Task: estimate the PET-OMAD-S (machine-learned potential) result for Pb4 S1 Sn1 Te4 (space group R$\bar{3}$m, no. 166) (+1% biaxial strain in the (10-10) plane).
Answer: volume 32 Å³ per atom

Q: What does DFT-r2SCAN give for Ba1 Br5 Sb1 Sr3 (space group Imm2, no. 44) (-0.8% biaxial strain in the (010) plane)?
A: The static dielectric constant is 8.